Calculated properties

compound & space group & system & theory & remark & result \\
\hline
hexagonal La2O3 & P-3m1 & interstitial Ni & r2SCAN with HSE06 band edges & a lower state may be missing; less sure for a partly filled d or f shell; r2SCAN misplaces the host's 4f levels; the host's gap may be too narrow & charge-state transition level (+/2+) referenced to the VBM 2.51 eV; charge-state transition level (+/2+) under the CBM 2.77 eV; charge-state transition level (0/+) referenced to the VBM 2.84 eV; charge-state transition level (0/+) under the CBM 2.44 eV; charge-state transition level (2-/0) referenced to the VBM 4.70 eV; charge-state transition level (2-/0) under the CBM 0.58 eV \\
theta-aluminum(III) oxide & - & O-site N, ground-state structure at each charge state q & HSE & its two charges lie on unlike sites or axes; not checked against measurements & charge-state transition level (-/0) referenced to the VBM 2.66 eV; pressure derivative of the (0/-1) level position above the valence-band maximum 6 meV/GPa; rate of change with pressure of E$_{C}$ − E$_{T}$ for the (0/-1) level 39 meV/GPa \\
V_Mo substitution paired with a neighbouring S vacancy in unsupported monolayer 2H-MoS$_{2}$ & - & - & HSE & such values missed their lab check & charge-state transition level (0/+) referenced to the VBM -0.06 eV; charge-state transition level (0/+) under the CBM 2.28 eV; charge-state transition energy E(+1/0) on the absolute vacuum scale -6.43 eV; charge-state transition level (-/0) referenced to the VBM 1.04 eV; charge-state transition level (-/0) under the CBM 1.19 eV; charge-state transition energy E(0/-1) on the absolute vacuum scale -5.34 eV \\
zinc-blende Ge$_{0.5}$Si$_{0.5}$ & - & Ge-site Gd & r2SCAN with HSE06 band edges & not converged with the cell's size; a charge may not be stable; this method missed its lab check; 4f levels left out & charge-state transition level (0/+) referenced to the VBM 0.27 eV; charge-state transition level (0/+) under the CBM 0.82 eV; charge-state transition level (-/0) referenced to the VBM 0.39 eV; charge-state transition level (-/0) under the CBM 0.71 eV \\
ZB indium monophosphide & - & In-site Ir, total magnetization (μB): 2 for q = 0, 3 for q = -1 & HISS & the spin is unsure; this method missed its lab check & charge-state transition level (-/0) referenced to the VBM 1.09 eV; charge-state transition level (-/0) under the CBM 0.63 eV \\
β-trisilicon tetranitride & - & Mn interstitial & HSE & a lower state may be missing; less sure for a partly filled d or f shell; the carriers may be the host's own; a charge may not be stable; the host's gap may be too narrow; this method missed its lab check & charge-state transition level (3-/2-) referenced to the VBM 5.34 eV; charge-state transition level (3-/2-) under the CBM 0.43 eV \\
monoclinic hafnium(IV) oxide & - & Hf-site In, total magnetization (μB): 1 for q = 0, 0 for q = -1 & DD-r2SCAN & the same atoms are lower as another defect & charge-state transition level (-/0) referenced to the VBM 1.03 eV; charge-state transition level (-/0) under the CBM 5.55 eV \\
wurtzite aluminium nitride & P6$_{3}$mc, hexagonal & complex of N-site C and a vacant N site, ground-state structure at each charge state q & DD-r2SCAN & its two charges lie on unlike sites or axes; not checked against measurements & charge-state transition level (+/2+) referenced to the VBM 1.78 eV; pressure derivative of the (+2/+1) level position above the valence-band maximum -33 meV/GPa; rate of change with pressure of E$_{C}$ − E$_{T}$ for the (+2/+1) level 77 meV/GPa \\
I substituting for P in free-standing puckered monolayer black phosphorus & - & - & HSE & such values missed their lab check & charge-state transition level (-/0) referenced to the VBM 1.70 eV; charge-state transition level (-/0) under the CBM -0.10 eV; charge-state transition energy E(0/-1) on the absolute vacuum scale -3.76 eV \\
rhombohedral ZnInGaO$_{4}$ (IGZO) & R3m, rhombohedral & Zn-site Li & DD-RSH-CAM & the host's gap may be too wide; this method missed its lab check & charge-state transition level (2+/3+) referenced to the VBM 0.82 eV; charge-state transition level (2+/3+) under the CBM 3.64 eV \\
adatom of O on free-standing puckered monolayer GeS & - & - & r2SCAN+rVV10 & the carrier is lower when delocalised; the same atoms are lower as another defect; one charge is never the lowest in HSE06 (negative U); an unsure charge correction; such values missed their lab check & charge-state transition level (+/2+) referenced to the VBM -0.53 eV; charge-state transition level (+/2+) under the CBM 2.51 eV; charge-state transition energy E(+2/+1) on the absolute vacuum scale -5.86 eV \\
cubic AlSb (aluminium antimonide) & F$\bar{4}$3m, cubic & Sb-site Si & DD-RSH-CAM + a hydrogenic model with r2SCAN's band mass & spin-orbit coupling matters here, and is left out; this method missed its lab check & charge-state transition level (-/0) referenced to the VBM 0.06 eV; charge-state transition level (-/0) under the CBM 1.74 eV \\
2H-tungsten(IV) selenide & - & Co interstitial & r2SCAN+rVV10 with HSE06 band edges & a lower state may be missing; less sure for a partly filled d or f shell; a charge may not be stable & charge-state transition level (0/+) referenced to the VBM 0.79 eV; charge-state transition level (0/+) under the CBM 0.71 eV; charge-state transition level (-/0) referenced to the VBM 0.95 eV; charge-state transition level (-/0) under the CBM 0.55 eV \\
2H-tungsten(IV) sulfide & - & W-site Gd & HSE06 + a hydrogenic model with r2SCAN's band mass & the carriers may be the host's own; not converged with the cell's size; not checked against measurements; 4f levels left out & charge-state transition level (-/0) referenced to the VBM 0.09 eV; charge-state transition level (-/0) under the CBM 1.50 eV \\
monoclinic Al$_{7}$BN$_{8}$ & Cm, monoclinic & Al-site In, ordered-alloy cell, site 4b, N coordination number 4, mean interatomic distance to these N atoms 1.90 Å & HSE & the host's gap may be too narrow & charge-state transition level (0/2+) referenced to the VBM 0.36 eV; charge-state transition level (0/2+) under the CBM 4.70 eV \\
monoclinic zirconium(IV) oxide & P2$_{1}$/c, monoclinic & complex of O-site F and a H interstitial, ground-state structure at each charge state q & r²SCAN & the pair may not be bound; not checked against measurements & charge-state transition level (0/2+) referenced to the VBM 2.98 eV; pressure derivative of the (+2/0) level position above the valence-band maximum 8 meV/GPa; rate of change with pressure of E$_{C}$ − E$_{T}$ for the (+2/0) level -7 meV/GPa \\
beta-gallium sesquioxide & C2/m, monoclinic & complex of O-site N and Ga-site Si, ground-state structure at each charge state q & DD-r2SCAN & the pair may not be bound; its two charges lie on unlike sites or axes; not checked against measurements & charge-state transition level (0/+) referenced to the VBM 2.75 eV; pressure derivative of the (+1/0) level position above the valence-band maximum -4 meV/GPa; rate of change with pressure of E$_{C}$ − E$_{T}$ for the (+1/0) level 49 meV/GPa \\
4H-SiC & P63mc & Zr on C's site, on the 2a site with 4 Si neighbours at a mean 1.89 Å & r2SCAN with HSE06 band edges & less sure for a partly filled d or f shell; a charge may not be stable; an unsure finite-size correction; the host's gap may be too narrow & charge-state transition level (3+/4+) referenced to the VBM 0.27 eV; charge-state transition level (3+/4+) under the CBM 2.87 eV \\
α-gallium mononitride & - & gallium–nitrogen divacancy, total magnetization (μB): 2 for q = +2, 1 for q = +1 & r²SCAN & this method missed its lab check & charge-state transition level (+/2+) referenced to the VBM 0.35 eV; charge-state transition level (+/2+) under the CBM 2.01 eV \\
triclinic ordered Hf$_{0.5}$Zr$_{0.5}$O$_{2}$ & P$\bar{1}$, triclinic & Zr-site Au, ordered phase of the alloy & DD-RSH-CAM & spin-orbit coupling matters here, and is left out; less sure for a partly filled d or f shell & charge-state transition level (-/+) referenced to the VBM 1.84 eV; charge-state transition level (-/+) under the CBM 4.68 eV; charge-state transition level (2-/-) referenced to the VBM 3.80 eV; charge-state transition level (2-/-) under the CBM 2.71 eV; charge-state transition level (3-/2-) referenced to the VBM 4.44 eV; charge-state transition level (3-/2-) under the CBM 2.08 eV \\
tetragonal ordered Ge$_{0.25}$Si$_{0.75}$ & P$\bar{4}$m2, tetragonal & Si-site Li, at the 2g position of the ordered alloy, a site surrounded by 2 Si and 2 Ge atoms at 2.38 Å on average & HSE & a charge may not be stable; this method missed its lab check & charge-state transition level (0/+) referenced to the VBM 0.10 eV; charge-state transition level (0/+) under the CBM 0.83 eV; charge-state transition level (-/0) referenced to the VBM 0.61 eV; charge-state transition level (-/0) under the CBM 0.32 eV; charge-state transition level (2-/-) referenced to the VBM 0.71 eV; charge-state transition level (2-/-) under the CBM 0.21 eV \\
periclase (magnesium monoxide) & - & O-site P, total magnetization (μB): 1 for q = 0, 0 for q = -1 & DD-r2SCAN & - & charge-state transition level (-/0) referenced to the VBM 4.27 eV; charge-state transition level (-/0) under the CBM 4.35 eV \\
an extra Zn atom in silicon-rich hydrogenated amorphous silicon nitride (SiN:H) with 13% H & - & mean over cells' lowest sites & HSE06 on r2SCAN geometries & not checked against measurements; the glass is a bond-switching model & charge-state transition level (0/2+) referenced to the VBM 0.86 eV \\
alpha-quartz germanium(IV) oxide & P3$_{1}$21, trigonal & B interstitial & r2SCAN with HSE06 band edges & a lower state may be missing; not converged with the cell's size; an unsure finite-size correction; the host's gap may be too narrow; the carriers probably lie mostly on the host's atoms; the guest may have taken a host atom's site & charge-state transition level (+/3+) referenced to the VBM 2.15 eV; charge-state transition level (+/3+) under the CBM 3.34 eV \\